| formula | space group | method | mean atomic volume [A^3/atom] |
|---|---|---|---|
| Sr3ZrSn2O9 | P4/mmm, no. 123 | PBE | 14.3 |